Simulation summary

Within HSE06 on r2SCAN geometries, an O atom (bonded to 2 Ga and 1 Zn; 2.70 Å from the defect) at interstitial H (charge -1; as a hydroxyl; nearest metals Ga at 2.4 Å, In at 2.6 Å, Ga at 2.7 Å, Ga at 2.9 Å and Zn at 3.1 Å) in amorphous InGaZnO4 generated with a cooling rate of 3 K/ps (remark: such values missed their lab check; a learned potential made the glass; metals trap two of the electrons, and in HSE06 such forms are almost never as stable as charge +1) is found to have a quadrupole coupling C_Q of ¹⁷O of -5.60 MHz.